At the r2SCAN+rVV10 level, a surface Co atom (bonded to 7 Si, and to Si of the adsorbate; 0.5 Å below the adsorbate-free surface's top heavy atom; one of 2 alike) beside reacted trisilylamine (split into H7NSi3 (on Co and Si), H (on Co) and H (on Co and Si)) on uncovered (111) face of CoSi2 with a terminal silicon–cobalt–silicon trilayer (adsorbate coverage of 0.91 per nm²) (remark: other products may be lower) shows a shortest bond length Co-Si of 2.23 Å, a longest bond length Co-Si of 2.42 Å and a bond length Co-Si (to the adsorbate) of 2.26 Å.